Calculated properties

α-cristobalite SiO$_2$(101) slab bearing 4.9 single silanols (≡Si-OH) per square nanometer of surface, band of the rock of CH3 bonded to C (mixed with the rock of CH2 bonded to C and O; the 3rd highest in wavenumber of 3 such; 3 modes per cell) at the reacting site after the step O-H* + Hf(OEt)4 → O-Hf(OEt)3* + EtOH, simulation cell of 1.6 nm² by GGA-PBEsol (remark: such values missed their lab check in r2SCAN+rVV10; the product may have lower forms) => intensity-weighted ⟨ν̃_harm⟩ 771 1/cm